Task: estimate the r²SCAN with half a core hole result for an O atom (neighbours Ga at 1.81 Å (which has 4 O), Zn at 1.83 Å (3 O), Zn at 1.96 Å (4 O); 2.87 Å from the defect) at an O vacancy (charge +2; the missing O was bonded to 1 In, 1 Ga and 1 Zn; nearest metals Zn at 2.4 Å, Ga at 2.8 Å, In at 2.9 Å, Ga at 3.1 Å and Ga at 3.2 Å) in amorphous In-Ga-Zn oxide (In:Ga:Zn = 1:2:1) (remark: such values missed their lab check; a learned potential made the glass).
Answer: shift of the onset of the O K-edge absorption (relative to the same atom without the defect) -0.68 eV and shift of the centroid of the O K-edge absorption (relative to the same atom without the defect) -0.15 eV

Q: What does r²SCAN+rVV10 give for perovskite-type BaTiO3 in which sodium replaces 1 of the barium atoms and tantalum replaces 1 of the titanium atoms in 8 formula units (one quasi-random cell, stress-free, space group Cm, pseudocubic axes a ≤ b ≤ c) (remark: not checked against measurements; the cell is polar, so this may be a frozen ferroelectric's response; includes local shifts around the defects)?
A: The ionic polarization from formal charges is 21.2 μC/cm².